Simulation summary

hydroxylated α-cristobalite SiO₂(101) (single silanols, 4.9 OH/nm²), band of the bend of OH bonded to Si (mixed with the Si-O stretch of OH bonded to Si; motion of the slab's own bonds; the 2nd highest in wavenumber of 3 such; one mode per cell) at the reacting site before the step Hf-O-H* + HfCl4 → Hf-O-HfCl3* + HCl (earlier: HfCl4 binds at O-H and loses Cl as HCl, then H2O replaces the grafted group's Cl with OH, releasing HCl (three times)), 1.6 nm² per periodic cell | r²SCAN+rVV10 (remark: such values missed their lab check in r2SCAN+rVV10) | harmonic vibrational wavenumber ν̃: 987 cm^-1